crystal & theory & energy relative to the initial configuration [eV] \\
\hline
Si: silicon with 2 Pt and 2 H added, structure 0a938a & PBEsol & 0.01 \\